optB88-vdW gives SnZrSe2Te2 (P2/m, monoclinic) a density of states within about 0.2 eV of the Fermi level of 0.451 states/eV per atom.
PBEsol gives RbIrBiO6 (P312) a density of states within about 0.2 eV of the Fermi level of 0.653 states/eV per atom, a spin polarisation near the Fermi level of 40.55 % and a largest spin moment on one atom of 0.477 μB.
WC predicts that InFe2Si (P4/mmm, tetragonal) (on the lattice of Fe2AlSi) has a density of states within about 0.2 eV of the Fermi level of 0.826 states/eV per atom, a mean Fermi velocity of 2.449 10⁵ m/s, a spin polarisation near the Fermi level of -39.53 % and a largest spin moment on one atom of 0.202 μB.
r²SCAN gives Pd5ReSi (P4/mmm, tetragonal) a density of states within about 0.2 eV of the Fermi level of 0.537 states/eV per atom, a spin polarisation near the Fermi level of 63.81 % and a largest spin moment on one atom of 2.452 μB.
LDA gives D019 MoCo3 (P63/mmc) (+0.5% biaxial strain in the (0001) plane) a density of states within about 0.2 eV of the Fermi level of 1.045 states/eV per atom, a spin polarisation near the Fermi level of 0.05 % and a largest spin moment on one atom of 0.028 μB.
WC predicts that Ti3NbCu2 (P4/mmm) has a density of states within about 0.2 eV of the Fermi level of 1.456 states/eV per atom.
SG4 gives PbPt5P (P4/mmm, tetragonal) (+2.4% biaxial strain in the (110) plane, other dimensions held) a density of states within about 0.2 eV of the Fermi level of 0.372 states/eV per atom, an energy relative to the unstrained cell of 25.58 meV/atom and a mean in-plane stress, positive in tension of 9.931 GPa.
TPSS gives Ni2Ge (P-62m, hexagonal) a density of states within about 0.2 eV of the Fermi level of 0.358 states/eV per atom.
r²SCAN gives SnY4GeSe2 (P2/m, monoclinic) a density of states within about 0.2 eV of the Fermi level of 0.206 states/eV per atom.
PBEsol predicts that GaCuNi2 (P4/mmm, tetragonal) has a density of states within about 0.2 eV of the Fermi level of 0.305 states/eV per atom, a shear modulus (Hill average) of 84.30 GPa, a Young's modulus (Hill average) of 220.6 GPa, an elastic constant C11 of 277.0 GPa, an elastic constant C12 of 130.5 GPa and an elastic constant C13 of 167.7 GPa.
optB88-vdW predicts that Ga2Hf3 (P4/mbm, tetragonal) (+2% biaxial strain in the (001) plane) has a density of states within about 0.2 eV of the Fermi level of 1.007 states/eV per atom.
HSE06 predicts that Pb3Ag7 (C2/m, monoclinic) (at 5 GPa) has a density of states within about 0.2 eV of the Fermi level of 0.266 states/eV per atom.
optPBE-vdW predicts that RuGe (C2/m, monoclinic) has a density of states within about 0.2 eV of the Fermi level of 0.692 states/eV per atom.
PBEsol predicts that NiMg4STe4 (I-4, tetragonal) has a density of states within about 0.2 eV of the Fermi level of 0.534 states/eV per atom, a spin polarisation near the Fermi level of -84.25 % and a largest spin moment on one atom of 1.068 μB.
PBEsol predicts that CoAu2Sr2O2Se2 (I4/mmm, tetragonal) has a density of states within about 0.2 eV of the Fermi level of 0.450 states/eV per atom, a spin polarisation near the Fermi level of -82.60 % and a largest spin moment on one atom of 2.039 μB.
PBEsol predicts that palladosilicide (Pd2Si) (-1.5% uniaxial strain along [11-20]) has a density of states within about 0.2 eV of the Fermi level of 0.209 states/eV per atom, an energy relative to the unstrained cell of 1.101 meV/atom and a uniaxial stress, positive in tension of -1.646 GPa.
PBEsol gives Ni4MnY2As3 (P-4m2, tetragonal) a density of states within about 0.2 eV of the Fermi level of 0.632 states/eV per atom, a spin polarisation near the Fermi level of 1.70 %, a shear modulus (Hill average) of 56.62 GPa, a Young's modulus (Hill average) of 149.4 GPa, an elastic constant C11 of 215.1 GPa and an elastic constant C12 of 85.13 GPa.
optB88-vdW predicts that Ag2Te3 (Fdd2, orthorhombic) (+1.8% shear strain between [001] and [100]) has a density of states within about 0.2 eV of the Fermi level of 0.066 states/eV per atom.
PBEsol predicts that MoTa2SiC4 (P3m1, trigonal) has a density of states within about 0.2 eV of the Fermi level of 0.517 states/eV per atom.
WC gives Hf3Se2Te4 (P-3m1, trigonal) a density of states within about 0.2 eV of the Fermi level of 0.270 states/eV per atom.
r²SCAN predicts that MoSnS2Se2 (Pm, monoclinic) (at 2 GPa) has a density of states within about 0.2 eV of the Fermi level of 0.304 states/eV per atom.
PBEsol gives NaCl-type HfC a density of states within about 0.2 eV of the Fermi level of 0.142 states/eV per atom.
AM05 predicts that Sr2Pd3ZnGe4 (P-4m2) has a density of states within about 0.2 eV of the Fermi level of 0.452 states/eV per atom.
r²SCAN predicts that tetragonal IrV has a density of states within about 0.2 eV of the Fermi level of 1.035 states/eV per atom, a mean Fermi velocity of 4.559 10⁵ m/s, a shear modulus (Hill average) of 130.1 GPa, a Young's modulus (Hill average) of 340.6 GPa, an elastic constant C11 of 527.1 GPa and an elastic constant C12 of 136.9 GPa.
MVS predicts that SnTaHfTe6 (P3m1, trigonal) (+1% uniaxial strain along [11-20]) has a density of states within about 0.2 eV of the Fermi level of 0.312 states/eV per atom.
SCAN gives SrPd3Cu2 (P6/mmm) a density of states within about 0.2 eV of the Fermi level of 0.408 states/eV per atom.
PBEsol gives Co3Si (P6_3/mmc, hexagonal) (+3% uniaxial strain along [0001]) a density of states within about 0.2 eV of the Fermi level of 1.165 states/eV per atom, an energy relative to the unstrained cell of 12.07 meV/atom and a uniaxial stress, positive in tension of 12.53 GPa.
LDA predicts that PbMo3Nb3Ge (R3, rhombohedral) (+3% uniaxial strain along [0001], other dimensions held) has a density of states within about 0.2 eV of the Fermi level of 0.472 states/eV per atom.
LDA gives NiS2 (P63mc) (-3.6% uniaxial strain along [11-20], other dimensions held) a density of states within about 0.2 eV of the Fermi level of 0.404 states/eV per atom.
r2SCAN+SOC gives Mo5Ta3 (Imm2, orthorhombic) a density of states within about 0.2 eV of the Fermi level of 0.481 states/eV per atom.
r²SCAN predicts that AlGa2NiPd2Ti3 (Amm2, orthorhombic) has a density of states within about 0.2 eV of the Fermi level of 0.599 states/eV per atom.
rev-vdW-DF2 gives SnTaZrS6 (Cm, monoclinic) (+1% biaxial strain in the (001) plane) a density of states within about 0.2 eV of the Fermi level of 0.271 states/eV per atom, an energy relative to the unstrained cell of 0.960 meV/atom and a mean in-plane stress, positive in tension of 0.756 GPa.